Relaxed structures from a DFT study of amorphous Co50W50; melt-quenched, begun with parallel moments

They can include metastable forms, forms that only their symmetry keeps from distorting, and reference structures, such as a clean host or a free molecule. Many lattices were held, and may come from another functional. Learned potentials proposed many of the starting structures, and made any amorphous part.

A cell of the glass (70 Co and 70 W atoms), relaxed in PBEsol with its volume free:
140
Lattice="12.1795 0 0 0 12.1795 0 0 0 12.1795" pbc="T T T"
Co 10.133 5.24 0.031
Co 6.687 9.995 0.383
W 4.254 2.702 0.465
W 0.19 2.369 0.637
Co 2.181 3.961 0.67
W 6.188 4.357 0.681
W 8.074 6.045 0.834
Co 10.031 7.488 0.87
W 5.799 7.656 0.908
Co 2.676 11.711 0.886
Co 10.217 0.377 1.044
W 8.728 2.677 1.006
Co 3.483 7.911 0.996
W 0.132 11.112 0.965
W 7.831 12.015 0.97
W 5.101 12.081 1.043
W 0.056 8.373 1.287
Co 9.939 10.022 1.373
W 0.172 5.476 1.603
Co 8.028 8.471 1.729
Co 10.683 3.693 1.855
W 3.487 5.352 1.961
W 6.403 1.892 2.148
Co 4.872 9.802 2.069
W 2.891 1.705 2.384
W 2.434 9.715 2.433
Co 10.026 5.807 2.525
Co 1.772 7.216 2.461
Co 1.075 3.468 2.637
Co 5.971 6.077 2.805
Co 1.145 12.141 2.847
Co 8.619 0.915 2.897
W 11.155 1.661 2.974
W 7.924 4.39 2.969
Co 10.609 11.485 3.107
Co 3.723 11.643 3.207
W 5.18 3.728 3.31
W 9.991 8.208 3.279
W 8.376 10.323 3.301
W 4.054 7.499 3.359
Co 6.455 8.731 3.409
Co 7.99 6.841 3.534
W 12.135 9.718 3.636
W 6.215 11.708 3.596
Co 11.936 6.811 3.685
Co 9.476 2.968 3.904
Co 11.571 4.345 4.084
W 1.856 5.459 4.175
Co 4.785 1.407 4.299
Co 2.909 3.281 4.28
Co 0.774 2.127 4.415
W 7.208 2.334 4.729
Co 4.396 5.469 4.671
W 4.359 9.596 4.693
Co 2.548 0.77 4.78
Co 2 10.704 4.761
W 9.721 5.746 4.943
W 1.635 8.151 4.889
W 9.175 0.278 5.013
Co 6.778 4.934 5.007
W 12.085 12.175 5.024
Co 10.057 10.183 5.171
W 6.265 7.342 5.399
Co 8.785 8.047 5.535
Co 11.176 8.057 5.599
W 6.919 10.091 5.61
Co 4.819 3.3 5.77
W 10.78 2.35 5.887
Co 0.832 3.699 5.921
Co 6.62 0.456 6.012
Co 8.744 3.868 6.045
W 4.376 11.719 6.104
W 0.187 5.99 6.15
W 3.743 7.273 6.218
Co 0.166 10.028 6.238
W 2.768 2.334 6.528
Co 2.899 4.877 6.476
Co 5.15 5.36 6.941
W 2.702 9.562 6.934
Co 8.727 11.024 7.024
Co 7.603 5.975 7.062
W 1.768 12.066 7.092
W 8.453 1.38 7.333
W 6.569 3.32 7.26
Co 11.099 4.259 7.336
Co 5.199 9.26 7.339
W 10.972 11.953 7.326
W 10.015 6.595 7.434
Co 10.148 9.245 7.428
Co 0.334 2.078 7.609
Co 1.95 6.879 7.552
W 7.728 8.484 7.696
W 0.2 8.285 7.903
W 5.094 1.162 8.113
Co 4.02 3.553 8.213
W 6.659 11.197 8.159
W 1.275 4.308 8.325
W 8.739 4.106 8.419
W 5.609 7.156 8.471
Co 1.102 10.388 8.624
W 10.353 2.129 9.048
W 3.999 11.007 9.004
W 2.45 1.507 9.074
Co 6.246 4.889 9.06
W 3.53 5.778 9.13
Co 0.233 0.377 9.155
Co 9.033 12.078 9.227
Co 8.592 9.798 9.415
Co 7.458 1.884 9.453
W 2.842 8.546 9.482
Co 0.755 6.373 9.571
W 11.008 10.421 9.568
W 8.133 6.487 9.685
W 10.4 7.732 9.69
W 10.792 4.921 9.794
W 6.069 9.169 10.019
Co 0.341 2.605 10.081
W 5.37 3.039 10.154
Co 0.563 8.657 10.357
W 2.635 3.62 10.551
W 6.756 11.777 10.631
W 1.744 11.223 10.73
W 8.051 3.927 10.928
W 4.139 0.683 10.955
Co 4.322 7.524 10.963
W 11.277 0.478 11.135
Co 8.906 1.254 11.232
Co 6.297 6.279 11.16
Co 0.388 4.602 11.403
Co 9.194 10.994 11.431
Co 10.532 3.055 11.452
W 8.376 8.531 11.549
Co 11.718 6.836 11.571
Co 10.845 9.242 11.614
Co 1.852 1.366 11.672
Co 4.113 5.272 11.691
W 1.97 6.633 11.726
W 4.235 10.021 11.724
Co 6.603 1.786 11.83
Co 1.874 9.355 12.173

A cell of the glass (70 Co and 70 W atoms), relaxed in PBEsol with its volume free:
140
Lattice="12.18 0 0 0 12.18 0 0 0 12.18" pbc="T T T"
W 8.685 2.41 0.168
W 5.515 2.509 0.244
W 11.667 5.362 0.424
W 5.424 11.947 0.476
Co 5.968 7.087 0.574
Co 9.319 4.649 0.772
Co 5.219 4.952 1.102
W 0.278 8.052 1.092
W 3.239 10.663 1.136
Co 9.957 9.495 1.174
W 3.199 7.986 1.263
W 5.706 9.331 1.326
W 7.94 11.006 1.284
Co 1.859 2.734 1.473
W 11.338 2.788 1.536
Co 7.219 1.117 1.648
Co 9.588 0.68 1.654
Co 7.182 3.647 1.69
W 9.914 7.061 1.747
Co 7.849 8.412 1.751
W 2.994 5.495 1.978
W 11.35 11.163 1.977
W 1.237 0.487 2.136
Co 3.98 3.214 2.087
Co 3.836 0.816 2.214
W 7.338 5.985 2.165
Co 1.261 9.928 2.245
Co 0.751 4.617 2.362
Co 5.02 6.898 2.678
W 5.589 11.363 3.109
W 5.818 2.086 3.249
W 8.867 2.606 3.188
W 10.34 4.728 3.192
Co 11.091 8.93 3.185
Co 3.914 9.16 3.309
W 12.065 6.693 3.4
Co 1.929 7.783 3.404
Co 0.662 2.608 3.59
W 8.786 9.723 3.629
W 10.917 1.114 3.723
W 5.204 4.549 3.772
W 8.067 0.143 3.914
W 6.242 8.68 3.92
W 2.83 11.326 3.868
Co 2.622 4.271 3.995
Co 7.629 4.469 3.975
W 2.921 1.952 4.09
W 8.906 6.935 4.208
Co 10.762 10.97 4.58
Co 0.546 4.622 4.74
Co 6.46 6.497 4.738
W 3.715 6.636 4.699
W 0.73 9.626 4.674
W 0.838 0.25 5.044
Co 10.909 3.224 5.148
Co 6.808 10.652 5.272
W 5.206 0.554 5.384
Co 10.839 5.796 5.474
Co 9.082 1.722 5.619
W 10.763 8.376 5.597
Co 2.736 8.63 5.579
W 6.751 2.821 5.721
Co 4.279 3.07 5.706
W 4.383 10.326 5.676
W 8.879 4.356 5.916
W 0.94 6.776 5.853
Co 7.891 8.518 5.863
Co 0.796 2.487 6.109
Co 11.077 0.766 6.159
W 8.989 10.812 6.229
Co 5.005 5.291 6.312
Co 2.8 1.161 6.411
W 2.493 4.636 6.499
W 5.349 8.076 6.52
Co 7.363 0.519 6.645
Co 1.918 10.859 6.559
Co 9.127 6.748 6.791
Co 12.091 4.564 7.045
Co 7.016 6.368 7.036
W 11.549 10.744 7.108
Co 3.281 6.915 7.297
W 1.107 8.614 7.588
Co 9.659 8.986 7.609
W 5.257 1.678 7.739
W 10.82 2.595 7.706
Co 9.554 0.331 7.849
Co 0.782 0.529 7.775
Co 3.408 9.493 7.808
W 5.905 10.889 7.757
Co 8.317 2.36 7.868
W 11.093 6.829 8.026
Co 4.298 3.89 8.076
W 6.841 4.241 8.097
Co 9.734 4.765 8.148
W 3.398 11.967 8.222
W 1.866 2.645 8.319
Co 1.279 6.167 8.259
W 7.395 8.497 8.307
W 5.156 6.279 8.778
Co 7.362 0.289 8.973
Co 11.309 9.273 9.149
Co 5.051 8.985 9.184
Co 7.849 6.122 9.337
W 1.365 10.487 9.363
W 9.101 10.684 9.374
Co 11.988 1.948 9.634
W 12.119 4.619 9.563
Co 11.385 11.803 9.587
W 2.8 4.953 9.661
W 2.887 7.877 9.713
Co 9.364 7.914 9.667
Co 8.727 3.684 9.916
W 9.498 1.343 10.045
Co 3.623 2.425 9.989
W 6.721 2.407 10.026
Co 1.769 0.684 10.077
W 5.01 0.445 10.223
W 0.277 7.418 10.322
Co 5.114 4.277 10.363
W 9.958 5.675 10.574
W 6.427 7.656 10.62
W 6.475 10.442 10.557
Co 3.411 10.838 10.681
W 1.223 3.147 11.264
Co 10.748 3.281 11.283
Co 4.259 6.34 11.335
Co 7.506 0.433 11.423
W 11.557 9.992 11.415
W 7.14 4.775 11.526
Co 4.416 8.94 11.506
W 8.501 9.241 11.492
Co 1.883 9.036 11.611
Co 10.518 7.748 11.755
Co 9.77 11.611 11.753
W 1.818 6.095 11.917
W 11.744 0.906 11.976
Co 3.393 3.908 12.015
Co 8.291 6.808 12.017
Co 1.311 11.33 11.967
W 2.998 1.111 12.114

A cell of the glass (70 Co and 70 W atoms), relaxed in PBEsol with its volume free:
140
Lattice="12.1818 0 0 0 12.1818 0 0 0 12.1818" pbc="T T T"
Co 2.475 11.796 0.03
W 1.043 4.85 0.281
W 11.219 8.93 0.263
Co 7.74 3.924 0.401
W 7.359 6.333 0.376
Co 10.111 6.468 0.478
Co 4.299 10.015 0.451
W 10.181 3.877 0.642
Co 11.163 1.429 0.665
W 8.244 11.244 0.672
W 6.798 1.539 0.794
Co 0.578 7.026 1.018
W 1.796 9.243 0.962
W 3.955 1.759 1.093
W 6.474 8.972 1.344
Co 5.153 6.733 1.412
Co 5.81 11.576 1.43
Co 1.457 1.344 1.461
W 0.259 11.315 1.489
Co 2.622 3.696 1.577
W 5.344 4.1 1.788
Co 9.173 1.448 1.897
Co 0.092 3.256 1.915
W 8.952 8.143 1.882
Co 10.119 10.385 1.934
W 2.911 6.194 2.097
Co 8.913 5.363 2.257
W 3.211 11.584 2.267
Co 11.247 5.72 2.454
W 4.09 8.725 2.512
W 7.759 3.12 2.816
W 11.673 8.534 2.818
Co 7.764 10.249 2.813
Co 7.378 0.463 3.007
W 11.389 1.15 2.976
W 6.879 6.123 3.149
Co 10.176 3.413 3.176
W 5.202 1.45 3.276
Co 1.72 7.753 3.337
W 1.093 4.782 3.446
Co 1.719 10.066 3.401
Co 9.529 11.919 3.526
W 2.481 2.164 3.556
Co 3.672 4.267 3.716
W 5.464 10.64 3.696
Co 1.208 0.128 3.766
Co 11.582 10.796 3.846
Co 4.643 6.695 3.933
W 9.638 7.079 4.119
Co 9.494 9.529 4.077
Co 5.964 3.958 4.277
Co 0.011 6.767 4.571
Co 10.833 4.947 4.747
W 6.608 8.381 4.656
W 12.17 2.897 4.769
W 3.369 11.766 4.86
W 3.344 9.023 4.977
W 7.784 11.198 5.038
W 9.533 1.71 5.112
W 8.432 4.436 5.109
W 2.52 6.184 5.093
W 7.042 1.839 5.262
Co 11.378 8.892 5.302
Co 11.842 0.664 5.581
W 4.363 2.374 5.625
Co 6.346 5.977 5.571
Co 5.58 0.042 5.739
Co 1.867 1.31 5.842
Co 2.247 3.705 5.828
W 0.955 10.669 5.841
Co 4.387 4.937 5.922
W 10.318 11.176 5.996
Co 8.379 6.813 6.09
Co 6.418 3.783 6.595
W 0.348 5.029 6.57
W 10.723 6.879 6.574
W 1.246 8.007 6.594
W 8.657 9.222 6.598
W 4.331 7.413 6.672
W 5.739 9.919 6.664
Co 10.274 3.676 6.768
Co 0.189 2.551 7.167
W 3.653 0.314 7.324
Co 6.737 7.697 7.371
Co 10.52 1.219 7.477
W 7.59 11.959 7.548
Co 5.89 1.525 7.629
W 8.279 2.495 7.588
Co 11.116 9.167 7.582
W 3.171 10.015 7.598
Co 0.75 0.073 7.727
Co 4.375 3.517 7.734
W 8.287 5.108 7.915
W 2.735 5.466 7.863
W 2.333 2.421 8.119
W 5.629 5.564 8.197
Co 9.668 11.05 8.28
Co 10.649 5.316 8.595
W 9.19 7.567 8.693
W 0.145 7.013 8.846
W 0.825 9.928 8.789
Co 5.005 8.641 8.862
Co 6.337 3.377 8.971
W 2.69 7.82 9.063
W 7.4 9.544 9.077
W 5.308 11.308 9.066
Co 9.026 0.994 9.27
W 0.793 4.248 9.266
Co 4.377 1.665 9.406
Co 0.48 1.825 9.515
W 10.443 3.092 9.509
W 11.235 0.011 9.73
Co 6.993 7.03 9.707
W 2.349 12.178 9.686
Co 3.547 4.002 9.851
Co 4.341 6.374 9.936
W 10.599 9.622 10.017
Co 6.761 1.004 10.071
Co 8.159 3.198 10.309
Co 2.019 5.905 10.463
Co 8.574 11.213 10.482
W 8.957 5.5 10.618
Co 10.686 7.322 10.623
W 3.154 9.875 10.574
Co 6.237 5.072 10.828
Co 11.474 5.225 10.895
Co 0.972 8.15 10.932
W 2.408 2.359 11.231
W 5.445 2.865 11.24
Co 0.663 10.532 11.169
W 5.466 8.105 11.276
W 4.719 0.112 11.397
W 8.46 8.57 11.447
Co 6.404 10.464 11.401
Co 0.566 0.656 11.509
Co 12.12 2.941 11.491
W 9.089 1.345 11.622
W 3.947 5.125 11.978
Co 3.179 7.555 12.025
Co 10.605 11.42 11.964
